With DFT-PBEsol, we obtain for Ba2YZrO6 [C2/m] (at 5 GPa) (remark: doubtful: the average over energy may be far from the value at the Fermi level itself, and can even change the other way) a density of states within about 0.2 eV of the Fermi level of 1.049 states/eV per atom. Calculations on Ag₂CuAsO₄ [#1] with WC (remark: doubtful: it includes the strain energy of another functional's geometry) yield a formation energy of -0.57 eV per atom. With DFT-HSE06, we obtain for LuCdSn₂ [#129] (remark: doubtful: it includes the strain energy of another functional's geometry) a formation energy of -0.40 eV per atom. Calculations on Pb4Cd2TeSSe4 [C2] (+1.6% biaxial strain in the (100) plane, other dimensions held) with DFT-PBEsol (remark: doubtful: the gap is so narrow that the bands may be inverted) yield a hole mass (harmonic mean over directions) of 0.240 m_e.